Simulation summary

monoclinic ordered Ge0.5Si0.5O2 (010) surface (space group P21/c), 4.3-Å-thick slab by PBEsol => E_surf 1.12 J m-2
HfTiSi2 (space group Pmc21), (010) surface, 15.4 Å film by RPBE (remark: doubtful: it includes the strain energy of another functional's geometry) => E_surf 2.27 J m-2
monoclinic PtNiGe2 (010) surface (space group P21/c), 5.9-Å-thick slab by PBEsol => E_surf 1.17 J m-2
orthorhombic Ti3MoN2 (100) surface (space group Imm2), 6.2-Å-thick slab by PBEsol => E_surf 2.13 J m-2
Ga3AsSb2 (space group I-4m2), (100) surface, 6.3 Å film by r2SCAN+D4 (remark: doubtful: it includes the strain energy of another functional's geometry) => E_surf 0.73 J m-2
rutile vanadium dioxide (100) surface, 6.8-Å-thick slab by PBEsol => E_surf 0.78 J m-2
ilmenite zinc metastannate (0001) surface, 14.0-Å-thick slab by PBEsol+D3(BJ) (remark: doubtful: it includes the strain energy of another functional's geometry) => E_surf 1.05 J m-2
monoclinic ordered In0.5Ga0.5P0.5As0.5 (010) surface (space group Pm), 14.2-Å-thick slab by PBE (remark: doubtful: it includes the strain energy of another functional's geometry) => E_surf 0.56 J m-2